First-principles data

r²SCAN run on Y3Ni3Ge (C2/m) finished: number of electrons in occupied 4d states per Y atom = 2.1, yttrium 4d band centre (filled states only, Fermi level at zero) = -2.06 eV, number of electrons in occupied 3d states per Ni atom = 8.9, nickel 3d band centre (filled states only, Fermi level at zero) = -1.88 eV, number of electrons in occupied 4s states per Ge atom = 1.4, germanium 4s band centre (filled states only, Fermi level at zero) = -9.06 eV
r²SCAN run on TaV₂Mo₈ (C2/m, no. 12) finished: hyperbolic bandwidth = 0.00 eV, mean ε2 over 800–2500 nm (interband only, no Drude term) = 42
r2SCAN+rVV10 run on C₁₀H₁₆N₄O₈P₂ (P1̄, no. 2) finished: electron density-of-states effective mass = 10 m_0, 300 K effective density of conduction-band states NC = 8.1e+20 cm⁻³, energy separation between the two lowest conduction bands = 0.06 eV, effective mass (holes) = 8.7 m_0, valence band DOS mass = 11 m_0, effective DOS Nv (T = 300 K) = 8.6e+20 cm⁻³
r²SCAN run on Y₂Zn₃Al (Fmmm, no. 69) finished: reflection dip wavelength λ_dip = 440 nm, reflectance R(λ_dip) = 30 %
r²SCAN run on Zr6AuIn (P4/mmm) finished: principal component of the electric field gradient at the indium site = -0.76 ×10²¹ V/m², indium electric field gradient (EFG) asymmetry parameter = 0.00, unsigned quadrupole coupling constant (QCC) of In = 14.2 MHz, In NQR frequency ν_NQR (highest line) = 2.36 MHz
r²SCAN run on Ti₃Nb (I4/mmm, no. 139) finished: minimum titanium–niobium bond distance d_min = 2.75 Å, shortest Ti–Ti bond length = 2.75 Å
r2SCAN+rVV10 shifted to the HSE06 gap run on Ba3ThS7 (Imm2) finished: refractive index in the long-wavelength limit = 2.25, high-frequency dielectric constant = 5.05, real refractive index (589 nm) = 2.35, birefringence in the long-wavelength limit = 0.080, refractive-index anisotropy at 589 nm = 0.088, Abbe number Vd = 17
r2SCAN+rVV10 shifted to the HSE06 gap run on C20H12Cl4N2O2 (P-1) finished: lowest photon energy with direct absorption coefficient α_dir ≥ 1 μm⁻¹ = 4.23 eV, calculated blueshift of the absorption onset from the bandgap = 0.00 eV, lowest photon energy with direct absorption coefficient α_dir ≥ 10 μm⁻¹ = 4.27 eV, α_dir(589 nm) = 0.00 per μm, η_max of an ideal 0.5 μm thick solar cell (direct transitions only) = 0.0 %